Calculated properties

- cubic NbCd3 (space group #221): LAK ΔEf 0.2 eV per atom
- cubic LiAg2F4 (space group #227): SevenNet-l3i5 (machine-learned potential) ΔEf -1.6 eV per atom